DFT results

* LaTa7O19 in P-6c2: r²SCAN shear modulus 36 GPa, elastic modulus (E) 103 GPa
* YMn₄Sn in No. 216: r²SCAN shear modulus 38 GPa, elastic modulus (E) 97 GPa